First-principles data

MgHgZn₂S₄ in I4̄2m / HSE06 / electronic permittivity 5.21 / refractive index 2.28 / birefringence 0.019 / reflectance below the gap 0.153 / electronic polarisability 24.3 Å³ per formula unit
YSi₃ in I4/mmm, at 600 K / r2SCAN / frequency below which heat is carried (50%) 67 cm-1 / frequency below which heat is carried (90%) 176 cm-1
MgMn2O4 in I41/a, at 600 K / r2SCAN+U / lattice thermal conductivity 7.5 W/(m K) / isotopically pure lattice thermal conductivity 7.5 W/(m K) / lattice thermal conductivity in 100 nm grains 5.4 W/(m K) / lattice thermal diffusivity 2.1 mm²/s / isochoric heat capacity 3.54 MJ/(m³ K) / heat capacity weighted anharmonic linewidth percent of frequency 2.8
Rb₃AlO₃ in C2/m, free carriers (electrons) / r2SCAN + spin-orbit coupling / Seebeck coefficient at 600 K (doping 1e+18 per cm³) -466 μV/K / Seebeck coefficient at 600 K (doping 1e+19 per cm³) -272 μV/K / Seebeck coefficient at 600 K (doping 1e+20 per cm³) -105 μV/K
Ti₂Pt₂InSb in I4̄2d / r2SCAN / hole Frohlich coupling 0.341 / hole polaron binding 9.6 meV / hole polaron mass 1.5 m_e / mean longitudinal polar phonon 28 meV
Sr2LaRhO6 in P21/c / HSE06 / electronic permittivity 5.76 / refractive index 2.40 / birefringence 0.057 / reflectance below the gap 0.169 / electronic polarisability 21.4 Å³ per formula unit
Bi₂S₆O₂₁ in P1̄ / r2SCAN / electronic permittivity 2.96 / ionic permittivity 10.5 / refractive index 1.72 / birefringence 0.065 / reflectance below the gap 0.070 / electronic polarisability 36.9 Å³ per formula unit
FeGe(BO₃)₂ in P1̄, at 600 K / r2SCAN+U / lattice thermal conductivity 7.5 W/(m K) / isotopically pure lattice thermal conductivity 7.6 W/(m K) / lattice thermal conductivity in 100 nm grains 5.9 W/(m K) / lattice thermal diffusivity 1.9 mm²/s / isochoric heat capacity 3.88 MJ/(m³ K) / heat capacity weighted anharmonic linewidth percent of frequency 2.0